Simulation summary

compound	symmetry	system	theory	result
HfPo4Te	Cmcm	-	r2SCAN+D4	density 8.58 g/cm³; energy above competing phases 49 meV/atom; states at Fermi level 0.04 per eV per atom
RaThO3	Pm-3m	-	r2SCAN+rVV10	net moment 0.0 μB per atom
LiMgZrAl	F-43m	-	r2SCAN meta-GGA	volume 19 Å³ per atom
PmSmF6	P321	-	r2SCAN meta-GGA	volume 12 Å³ per atom
CoMn2Ti3(PO4)6	R3	-	r2SCAN+U	theoretical least direct gap 1.78 eV
Dy15H4O15F11	Cm	substitutional Ca on the Dy site	the study of a defect (r2SCAN, against HSE06's band edges)	dopant's formation energy in mid-gap 2.02 eV
LaBiO2Te	I4mm	-	r2SCAN+rVV10	binding energy of a hydrogen-like donor 1.2 meV; orbital radius of a hydrogen-like donor 97.4 Å; static permittivity that screens a point charge 63.8
orthorhombic NiGe	Pnma	(011) surface, slab: large	RPBE	adsorption energy of C by RPBE 3.23 eV; adsorption energy of CH3 by RPBE 0.45 eV; adsorption energy of C less that of CH3 by RPBE 2.78 eV
CuTaO3	C2/m	-	r2SCAN meta-GGA	volume 14 Å³ per atom
V4Ir	I4/m	-	r2SCAN meta-GGA	mean energy of a set of vacancies 3.08 eV
ZnGa2AlGeN5	P1	-	r2SCANh	theoretical least direct gap 2.86 eV; density 5.61 g/cm³; energy above competing phases 38 meV/atom
TaAgAl(001) surface	P4/nmm	-	r2SCAN meta-GGA	surface energy 0.9 J/m²
ZrGeSi(151) surface	Cmcm	-	r2SCAN meta-GGA	surface energy 1.4 J/m²
W23Re3GeAs	P4mm	-	r2SCAN meta-GGA	density 18.62 g/cm³; cohesive energy 7.55 eV/atom; states at Fermi level 0.532 per eV per atom
Ba6Si2O9S	Fm-3m	-	HSE06 hybrid DFT	theoretical band gap 4.8 eV
Ni3Cu2Be4In	P4/nmm	-	r2SCAN meta-GGA	volume 11 Å³ per atom